Computed values

## monoclinic AlInMgS₂Te₂ (C2)
PBEsol+D3(BJ) results
direction-averaged hole mass mh (harmonic mean): 0.354 m_0

## tetragonal AsNpS (P4/nmm)
HSE06 hybrid DFT results
theoretical energy gap: 0.00 eV